TiGe (Pnma): calculated and measured properties

Resistivity at 300 K. Calculations give 30.22 μΩ cm with phonons alone in r²SCAN, at 300 K, 30 μΩ cm with r2SCAN and 27.07 μΩ cm with PBEsol. Measurements give 152.2 μΩ cm (298 K).